First-principles data

HfTiGa4Al6 intermetallic in I-42m; optPBE-vdW (remark: doubtful: it includes the strain energy of another functional's geometry); ΔE_mix vs. P-4m2 HfGa2Al3 and P-4m2 TiGa2Al3 4.532 meV/atom